First-principles data

the gas-phase abstraction ZrF4 + GeH3 → ZrF3 + GeH3F was studied in ωB97X-D3(BJ), where its activation entropy at 298 K and 1 bar (from separated reactants, doublet path) equals -135.1 J/(mol K) and its zero-point contribution to the activation enthalpy (from separated reactants, doublet path) equals 8.1 kJ/mol.
the Pt(CH2)(CH3)(CO)2 + HCl abstraction channel of the gas-phase Cl + Pt(CH3)2(CO)2 reaction was studied in ωB97X-D3(BJ), where its activation entropy at 298 K and 1 bar (from separated reactants, doublet path) equals -117.3 J/(mol K) and its zero-point contribution to the activation enthalpy (from separated reactants, doublet path) equals -17.9 kJ/mol.
the gas-phase reaction Pt(CH3)3Cp → Pt(CH3)Cp + C2H6 was studied in PBE0-D3(BJ) (remark: the same calculation in ωB97M-V missed its lab check on main-group barriers), where its activation entropy at 298 K and 1 bar (one step) equals -11 J/(mol K).
Within ωB97X-D3(BJ), the gas-phase protolysis MoHCp(CO)3 + HCl → MoHCl(CO)3 + CpH is found to have an activation entropy at 298 K and 1 bar (from separated reactants, singlet path) of -139.1 J/(mol K) and a zero-point contribution to the activation enthalpy (from separated reactants, singlet path) of -1.0 kJ/mol.
Within ωB97X-D3(BJ), the gas-phase ligand metathesis of allyl(cyclopentadienyl)nickel with SiCl4 giving chloro(cyclopentadienyl)nickel and SiCl3CH2CHCH2 is found to have an activation entropy at 298 K and 1 bar (from separated reactants, triplet path) of -152.5 J/(mol K) and a zero-point contribution to the activation enthalpy (from separated reactants, triplet path) of -1.0 kJ/mol.
Within ωB97X-D3(BJ), HfH2F2 + SiH4 → HfH3F + SiH3F (gas-phase ligand exchange) is found to have an activation entropy at 298 K and 1 bar (from separated reactants, singlet path) of -145.6 J/(mol K) and a zero-point contribution to the activation enthalpy (from separated reactants, singlet path) of 9.8 kJ/mol.
Within ωB97X-D3(BJ), the protonolysis reaction TaBr5(g) + CH3CH2OH(g) → Ta(CH3CH2O)Br4(g) + HBr(g) is found to have an activation entropy at 298 K and 1 bar (from separated reactants, singlet path) of -165.4 J/(mol K) and a zero-point contribution to the activation enthalpy (from separated reactants, singlet path) of -10.9 kJ/mol.
the gas-phase protolysis Ga(CH3O)2(CH3) + CH3OH → Ga(CH3O)3 + CH4 was studied in ωB97X-D3(BJ), where its activation entropy at 298 K and 1 bar (from separated reactants, singlet path) equals -164.5 J/(mol K) and its zero-point contribution to the activation enthalpy (from separated reactants, singlet path) equals -7.2 kJ/mol.
the gas-phase insertion TaH3Cp2 + SiF2 → TaH2(SiHF2)Cp2 was studied in ωB97X-D3(BJ), where its activation entropy at 298 K and 1 bar (from separated reactants, singlet path) equals -173.3 J/(mol K) and its zero-point contribution to the activation enthalpy (from separated reactants, singlet path) equals 6.8 kJ/mol.
the gas-phase protolysis AlH(CH3CH(CH3)O)(CH3) + H2 → AlH2(CH3CH(CH3)O) + CH4 was studied in ωB97X-D3(BJ), where its activation entropy at 298 K and 1 bar (from separated reactants, singlet path) equals -112.8 J/(mol K) and its zero-point contribution to the activation enthalpy (from separated reactants, singlet path) equals 12.4 kJ/mol.
Within PBE0-D3(BJ), the gas-phase reaction AlMe2(tBu) → AlHMe2 + Me2C=CH2 (remark: the same calculation in ωB97M-V missed its lab check) is found to have an activation entropy at 298 K and 1 bar (one step) of -25 J/(mol K).
the gas-phase ligand exchange Ti(N(CH3)2)2Cl2 + Si2H6 → TiH(N(CH3)2)Cl2 + CH3N(CH3)SiH2SiH3 was studied in ωB97X-D3(BJ), where its activation entropy at 298 K and 1 bar (from separated reactants, singlet path) equals -199.3 J/(mol K) and its zero-point contribution to the activation enthalpy (from separated reactants, singlet path) equals 10.4 kJ/mol.